α-cristobalite SiO2(101) with 4.9 single silanols per nm², band of the Hf-O stretch of O bonded to Hf and Si (mixed with the Si-O stretch of O bonded to Hf and Si; one mode per cell) at the reacting site after the step Hf-O-H* + SiH3(NiPr2) → Hf-O-SiH3* + HNiPr2 (earlier: HfCl4 binds at O-H and loses Cl as HCl, then H2O replaces the grafted group's Cl with OH, releasing HCl (three times)), 1.6 nm² cell | r2SCAN+rVV10 (remark: not checked against measurements; the product may have lower forms; less sure, as it couples to atoms that were held) | infrared intensity (per cell, field normal to the surface): 47 km/mol
otherwise H-covered Si(001)-2×1, band of the antisymmetric deformation of GeH3 bonded to Ge (4 modes per cell) at the reacting site after the step Ge2H6(g) → GeH3* + GeH3* (at neighbouring atoms of two dimers in one row (bare Ge and bare Ge)), 2.4 nm² cell | r2SCAN+rVV10 (remark: not checked against measurements; the product may have lower forms) | infrared intensity (per cell, field normal to the surface): 4.5 km/mol
β-Si₃N₄(0001) with surface densities of 6.0 nm⁻² for NH₂ and 6.0 nm⁻² for NH, band of the antisymmetric N-H stretch of weakly hydrogen-bonded NH2 bonded to Si (3 modes per cell) at the reacting site before the step N-H* + Ru(EtCp)(dmpd) → N-Ru(EtCp)* + Hdmpd (dmpd = 2,4-dimethylpentadienyl), 1.5 nm² cell | r2SCAN+rVV10 (remark: not checked against measurements) | infrared intensity (per cell, field normal to the surface): 11 km/mol